We ran r2SCAN on an O atom (bonded to 2 Ga and 1 Zn; 2.86 Å from the defect) at an O vacancy with one H 2.1 Å away (charge -1; as H on metal; the missing O was bonded to 3 Ga; the metals nearest to the vacant site are Ga at 1.5 Å, Ga at 1.6 Å, Ga at 2.1 Å, Ga at 3.2 Å and Zn at 3.3 Å) in amorphous Ga-Zn-O with Ga:Zn = 5:1 (remark: not checked against measurements; a learned potential made the glass; metals trap two of the electrons; without the cell's charged background, about 0.2 eV higher per unit of positive charge; with the core hole its sign may differ) and found that its O 1s binding energy shift in the initial-state approximation, relative to the O mean in the pristine film is 0.01 eV and its O 1s BE shift (initial state only, same atom, defective minus pristine) is -0.54 eV.
When an O atom (bonded to 1 Ga and 3 Zn; 3.94 Å from the defect) at an O vacancy holding one H (charge +1; as H on metal; the missing O was bonded to 1 Ga and 3 Zn; nearest metals Ga at 1.8 Å, Zn at 2.3 Å, Zn at 2.4 Å, Zn at 2.5 Å and Zn at 3.6 Å) in amorphous Ga-Zn-O with Ga:Zn = 1:2 is calculated with r2SCAN (remark: not checked against measurements; a learned potential made the glass; without the cell's charged background, about 0.2 eV higher per unit of positive charge; with the core hole its sign may differ), the O 1s binding energy shift in the initial-state approximation, relative to the O mean in the pristine film is 0.30 eV and the O 1s BE shift (initial state only, same atom, defective minus pristine) is -0.06 eV.